Calculated properties

Rb₂TeO₃ (C2/m, No. 12) by the Bethe-Salpeter equation for an X-ray absorption spectrum (on r2SCAN's bands) (remark: at one of O's 2 sites) => cross-section at the first peak of the O K edge by the Bethe-Salpeter equation 2.75 Mb
Sr₂GeN₂ (Cmce, No. 64) by r²SCAN => share of the positive part of the expansion at 300 K that modes with a negative Grüneisen parameter cancel, by r2SCAN 1 %, mean linear thermal expansion at 300 K in the full quasi-harmonic approximation by r2SCAN 14.0 10⁻⁶/K
Rb5TbO4 (Pmmn) by r2SCAN+rVV10 (remark: 4f levels left out) => theoretical band gap 2.05 eV
MnTiO₃-I by r2SCAN+U => shear modulus 69 GPa, Young's modulus 183 GPa